Simulation summary

With r2SCAN+rVV10, we obtain for a surface Si atom (bonded to 4 O, and to N of the adsorbate; 1.2 Å below the adsorbate-free surface's top heavy atom) beside the adsorbed product of the step O-Hf(NEtMe)3* + N2H4 → O-Hf(NEtMe)2(NHNH2)* + HNEtMe (earlier: Hf(NEtMe)4 binds at O-H and loses NEtMe as HNEtMe) on hydroxylated α-cristobalite SiO2(101) (single silanols, 4.9 OH/nm²) (surface concentration Γ = 0.61 nm⁻²) (remark: the product may have lower forms) a minimum Si–O bond length of 1.63 Å, a length of the longest silicon–oxygen bond of 1.69 Å and a distance from surface Si to the bonded N atom of the adsorbate of 2.10 Å.